First-principles data

Task: estimate the r²SCAN result for RbPbThF7 (P21/m).
Answer: theoretical E_gap 5.7 eV

Task: estimate the r²SCAN result for InAu4PtY2 (#160).
Answer: theoretical E_gap 0.0 eV

Task: estimate the r²SCAN result for MnTiF5 (P-1).
Answer: atomic volume 13 A^3/atom

Task: estimate the r²SCAN result for MoHfSi (#62).
Answer: ΔEf -0.7 eV atom⁻¹